First-principles data

a (1 1 0)-oriented MgYAuAg surface in F-43m, #216 (t_film = 4.9 Å) was studied in DFT (r2SCAN), where its work function equals 3.35 eV.
Within DFT (r2SCAN), the (110) surface of SrPtIn4 in Cmcm (8.8 Å film) (remark: doubtful) is found to have a density of states within about 0.2 eV of the Fermi level of 0.509 states/eV per atom.
Within hybrid DFT (HSE06), Sn substituting for Ti in Ti2GaN in P63/mmc (1 in 16) is found to have a substitution energy of 4.86 eV.
Within r²SCAN-L, Na replacing Si in Heusler MnCo2Si (substituted fraction x = 1/8) (remark: doubtful: it includes the strain energy of another functional's geometry) is found to have a substitution energy of 4.39 eV.